Computed values

PBEsol gives a 6-atom W cluster on Rh(111) (lowest form found, unreacted with the surface) (remark: the same calculation in r2SCAN+rVV10 missed its lab check; a larger cell may hold a lower, longer shape) an average adatom–adatom binding energy per atom of the cluster, isolated-adatom reference (positive = attractive) of 0.48 eV, an energy per atom relative to the bulk metal of 1.39 eV, a cluster binding energy per atom with respect to atoms in vacuum (> 0 if bound) of 7.75 eV, a splitting energy into 4-atom + 2-atom adsorbed clusters of 1.70 eV and a splitting energy into 3-atom + 3-atom adsorbed clusters of 1.24 eV.
r2SCAN on r2SCAN+rVV10 geometries predicts that the reaction B-N + H2 → B-H + H-N of one molecule with one B-N bond in sp²-bonded amorphous phase of BN (representative scissile bond of 1.45 Å, attacked B center 3-fold coordinated by N, departing N 3-fold by B, angled 116° and 130° from that bond) (remark: the same calculation in r2SCAN+rVV10 missed its lab check on reaction energies; the glass is a bond-switching model; the attacked bond doesn't fully break) has a reaction energy relative to the gas-phase molecule and the pristine glass (negative = exothermic) of 0.24 eV.
ωB97M(2)//PBE0-D3(BJ) predicts that the gas-phase reaction GeEtCl3 → GeHCl3 + C2H4 (remark: not checked against measurements) has a ΔH^‡(298 K), single step of 368.3 kJ mol⁻¹.
rev-vdW-DF2 predicts that the reaction AlH3(N(CH3)3)* → AlH3* + N(CH3)3* on Al/Ni-terminated NiAl(110) precovered with 22.4 Ni per nm² (in-plane cell area 0.94 nm²) (remark: this method missed its lab check on clean surfaces' barriers; the barrier may be far too high, as the path may not begin at the reactant's lowest pose; only an estimate, as no saddle converged; the clean surface's value is doubtful) has a transition-state destabilization relative to the clean surface, both energies referenced to the gas (positive = less stable) of -0.96 eV.
DD-PBE0 predicts that substitutional N on the O site in amorphous In-Ga-O (In:Ga = 1:2) (where the host O had one 1.78 Å bond to Ga and two bonds to In of 2.05 and 2.12 Å) (remark: a learned potential made the glass; not checked against measurements, and a related check on crystals missed; a single hole may be bound too weakly; one site in one model) has a (0/−) level's depth below the conduction band minimum of 0.79 eV and an acceptor ionization energy (0/−) of 3.06 eV.
HSE06 ΔSCF on r2SCAN+rVV10 geometries gives a Hf atom (in C9H24HfN3; bonded to 3 N, and to 3 O of the surface) of the adsorbed product of the step O-H* + Hf(NEtMe)4 → O-Hf(NEtMe)3* + HNEtMe on hydroxylated α-Al2O3(0001) surface with 15.3 bridging OH groups per nm² (θ = 0.73 nm⁻²) (remark: not checked against measurements; the product may have lower forms; less sure for a transition metal in a compound) a Hf 4f7/2 binding energy minus that of Hf coordinated to 4 N in gas-phase TEMAHf of -0.98 eV.
LDA on PBEsol geometries gives H atoms dispersed at random in the lattice interstices of cubic CoSi (space group P213) (3.1 for every 100 atomic sites of the perfect crystal) a DOS at E_F of 0.16 states/(eV atom).
ωB97X-D3(BJ) predicts that gaseous MoCl(CO)4 (name: tetracarbonylchloromolybdenum) has a ZPE of 0.917 eV.
PBEsol on r2SCAN+rVV10 geometries predicts that a free-standing (110) slab of tetragonal (P42/nmc) ZrO2 with 2 cation layers (orientation given for a 3.6 × 3.6 × 5.2 Å bulk cell, each surface carrying 2 adsorbed H2O per 26 Å²) (remark: the same calculation in r2SCAN+rVV10 missed its lab check; the bare film was held to its symmetry) has an integral adsorption energy per H2O, starting from the uncovered film (negative for exothermic uptake) of -2.335 eV.
RPBE//rev-vdW-DF2 predicts that decomposition of surface-bound SiH3OC(CH3)(CHC(CH3)(O)) to adsorbed acetylacetonate and adsorbed SiH3 on molybdenum (110) (acac: acetylacetonate) (remark: not checked against measurements; a lower, chelated state may have been missed) has a reaction energy with each species adsorbed separately of -0.66 eV.
RPBE on rescaled rev-vdW-DF2 geometries predicts that H ingress at the Si-terminated (111) face of TiSi2 (C54) (axes a < b < c, the most weakly bound atom of an adsorbed layer of 10.3 H atoms/nm² (7 per cell), with the others left on the surface, from its most stable site up to 2.15 Å deep to that 2.15 to 4.3 Å deep) (remark: not checked against measurements; the clean surface is partly reconstructed; the shallow and deep sites lie at nearly one depth; the layer reconstructs the surface, and other reconstructions may be lower) has an overall energy barrier without zero-point correction of 0.06 eV.
CCSD(T)//ωB97X-D3(BJ) gives the SnH2I + I channel of gas-phase SnH2I2 dissociation (remark: not checked against measurements) a ΔE_diss(0 K) of 2.62 eV.
HSE06 on r2SCAN geometries gives InAs (F-43m) with Mg on 3.7% of the In sites (6.6×10²⁰ cm⁻³) (periodic array of neutral dopants, at the undoped r2SCAN+rVV10 lattice, no spin-orbit coupling) (remark: not checked against measurements) an impurity potential seen by holes 0.28 eV from E_V at a crystal momentum transfer of 0.60 Å⁻¹ (rms matrix element × V_cell) of 6 eV Å³.
optB88-vdW//PBE0-D3(BJ) gives the gas-phase reaction NHNH → NHN + H (remark: not checked against measurements) a 298 K enthalpy of reaction of 255.4 kJ mol⁻¹.
DD-r2SCAN predicts that an interstitial N atom (N_i) in diamond cubic Si (overall spin moment 1 μB when the defect charge is 0, 0 μB when it is -1, metastable arrangement when it is 0) has a configuration coordinate displacement ΔQ for the 0/-1 transition of 1.80 amu^½ Å and a largest shift in atomic position between the relaxed 0 and -1 charge states of 0.33 Å.
r2SCAN predicts that an O atom (bonded to 2 In and 1 Ga; 3.70 Å from the defect) at an O vacancy (charge +2; the missing O was bonded to 2 In and 1 Ga; nearest metals In at 2.4 Å, Ga at 2.6 Å, Ga at 2.8 Å, In at 3.0 Å and Ga at 3.2 Å) in amorphous In-Ga-Zn oxide (In:Ga:Zn = 1:2:1) (remark: not checked against measurements; a learned potential made the glass; without the cell's charged background, about 0.2 eV higher per unit of positive charge; with the core hole its sign may differ) has an initial-state O 1s core-level binding energy shift relative to the O average in the defect-free film of -0.51 eV and a defect-induced initial-state shift in the O 1s binding energy of the same atom of -0.14 eV.
r2SCAN+rVV10 gives β-Si3N4(0001) with 6.0 NH2 and 6.0 NH per nm², after replacing 4.0 NH2 per nm² by F (1.50 nm² cell) an avg. Bader partial charge, added F on 1 Si of -0.89 e and a mean length of the F-Si bonds formed by added F with Si coordination number 1 of 1.601 Å.
r2SCAN+rVV10 gives trisilylamine adsorbed on bare θ-TaN(0001), ending in Ta (coverage 1.12 per nm², intact) (remark: the surface is metastable, as it has a lower form; at best metastable, as a reacted form is lower in r2SCAN+rVV10) a minimum Si-Ta distance between adsorbate Si and surface Ta of 2.62 Å, a minimum N-Ta distance between adsorbate N and surface Ta of 2.22 Å, a minimum H-Ta distance between adsorbate H and surface Ta of 1.88 Å, a largest change in Si-H bond length on adsorption of 0.215 Å and a largest change in Si-N bond length on adsorption of 0.104 Å.
HSE06 predicts that an O vacancy near the interface of amorphous Al2O3 on bixbyite In2O3(001) (5.2 Å deep in the a-Al2O3 layer measured from interface 1, bonded to 3 Al) (remark: one site in one model) has a net spin moment, q = +2 of 0.00 Bohr magnetons and a shortest Al–Al internuclear distance across the vacancy with defect charge q = +2 of 3.85 Å.
ωB97M-V//r2SCAN+rVV10 gives the reaction O-H* + HfCp(NMe2)3 → O-Hf(C5H5)(NMe2)2* + HNMe2 (HfCp(NMe2)3 = (cyclopentadienyl)tris(dimethylamido)hafnium) at a full inhibitor layer of 1,3-dimethylimidazol-2-ylidene (bound by IMe + H* → C5H9N2*; 0.7 per nm²) on a-SiO2 (4.1 OH/nm²) (A = 1.45 nm² per cell) (remark: not checked against measurements; one patch of a glass that a learned potential made; the separated products may be too high; the slab has a lower form) an overall energy change of reaction from isolated reactants to isolated products of -1.75 eV.
RPBE + harmonic transition-state theory on rescaled r2SCAN geometries and vibrations gives a single B atom inserted into amorphous MoN (mean across supercells, quantum tunneling not included) (remark: not checked against measurements; the chain of hops may not join up in DFT; for H in metallic glasses such barriers are mostly above the measured ones; a learned potential made the glass; may be off by several orders of magnitude) a log₁₀[D(25 °C)/(m²/s)] of -48.5, a log₁₀[D(100 °C)/(m²/s)] of -40.1 and a log₁₀[D(400 °C)/(m²/s)] of -25.2.
LDA gives rutile TiO2 with 1 N for O and 1 F for O in 8 formula units (lowest arrangement found, stress-free, space group Cm, the ideal rutile cell's axes a ≤ b) (remark: the same calculation in PBEsol on the r2SCAN+rVV10 structure missed its lab check) an a-axis high-frequency permittivity ε_∞ of 7.22, a high-frequency relative permittivity ε_∞ in the b direction of 7.22 and an optical permittivity ε_∞ along c of 8.32.
r2SCAN+rVV10 predicts that one Ar atom in amorphous GeS2 (at one cell's lowest site, centred 3.35 Å from the nearest atom of the undisturbed glass, closest contact Ar to S 3.40 Å) (remark: not checked against measurements; a learned potential made the glass) has a gas insertion energy E_ins (w.r.t. the free gas, negative for binding) of -0.19 eV and a zero-point energy (ZPE) contribution to the energy of solution of 0.01 eV.
rev-vdW-DF2 gives the dissociation of adsorbed CH3NH2 into adsorbed CH3NH and H on Co(0001) (remark: this method missed its lab check) an activation energy (E_a) relative to the adsorbed reactant state of 1.12 eV and a transition-state energy referenced to the vapor-phase reactant of 0.05 eV.
PBE0-D3(BJ) predicts that the gas-phase reaction SiH3Me + NH3 → SiH2Me(NH2) + H2 has a molar enthalpy of reaction, Δ_rH_m, at 298 K of -32.4 kJ mol⁻¹ and an entropy of reaction at 298 K and 1 bar of -10 J/(mol K).
CCSD(T)//ωB97X-D3(BJ) predicts that the gas-phase dissociation AgCl(CO) → AgCl + CO (remark: not checked against measurements) has a ΔE_diss(0 K) of 1.12 eV.
RPBE on rescaled rev-vdW-DF2 geometries predicts that Cl in place of one Si atom 0.5 Å below the Si-terminated tetragonal MoSi2(112) surface (Cl relaxes off the site) (remark: the same calculation in rev-vdW-DF2 missed its lab check on pure metals) has an incorporation energy of Cl in place of Si (Cl supplied by gaseous HCl minus ½ H2, displaced atom going to crystalline Si) of 0.10 eV and a seg. energy (ref. like site at depth 4.4 Å, negative favors this site) of -4.23 eV.
optB88-vdW//rev-vdW-DF2 predicts that splitting of chemisorbed CH3C(C)O into adsorbed CH3CC and an oxygen adatom on Al-terminated RuAl(100) (remark: the same calculation in rev-vdW-DF2 missed its lab check) has an activation energy (E_a) relative to the adsorbed reactant state of 1.32 eV.
transition-state theory on PBE0-D3(BJ) on r2SCAN+rVV10 geometries predicts that one HCl molecule in organosilicate glass (SiCOH) with CH3/Si = 1 (Si22C22O33H66 model) (remark: not checked against measurements; the glass is a bond-switching model; may hold only below about 10^5 Pa; uncertain by an order of magnitude or more; a real film may be far more permeable; in some cells a lower path may be missing, or the top is approximate, as no saddle converged, or one of the path's saddles is unconfirmed, so the barrier may be too low) has a median log10 gas permeability over 5 cells (mol·m⁻¹·s⁻¹·Pa⁻¹, dilute limit, 25 °C) of -16.4.
RPBE//rev-vdW-DF2 gives adsorbed MoONCl3 on β-phase Mo2N(001) with a mixed Mo–N termination (remark: the same calculation in rev-vdW-DF2 missed its lab check; some starts fell apart, so it may be short-lived) an energy of formation from Mo(s), HCl(g), NH3(g), H2O(g) and H2(g) of -2.78 eV.
r2SCAN ΔSCF on HSE06 geometries gives an O atom (bonded to 3 Al at 1.76 to 1.89 Å; 2.7 Å from the defect's centre; 2.4 Å into the amorphous Al2O3 from the interface) at an O vacancy (charge +2; 2.0 Å into the amorphous Al2O3 from the interface) in a stack of amorphous InGaZnO4 with an amorphous Al2O3 overlayer (remark: atoms' shifts narrowly missed their lab check; one small model of the interface; includes a wider rearrangement of the stack) an O 1s binding energy shift with respect to the same atom without the defect of 0.11 eV.
ωB97M-V//ωB97X-D3(BJ) predicts that gaseous SnFCl3 (name: trichlorofluorotin) (remark: not checked against measurements) has a VIE of 12.43 eV, a first adiabatic ionization energy of 11.58 eV, an EA_v of 1.23 eV, an AEA of 2.49 eV and an anion VDE of 3.62 eV.